Calculated properties

At the AFQMC on cohesion (against r2SCAN) level, AlRbP (space group C2/m) shows a correction by AFQMC to the cohesive energy of 0.05 eV per atom.
At the AFQMC on cohesion (against r2SCAN+rVV10) level, SrH2Cl4 (space group Fddd) shows a correction by AFQMC to the cohesive energy of -0.08 eV per atom.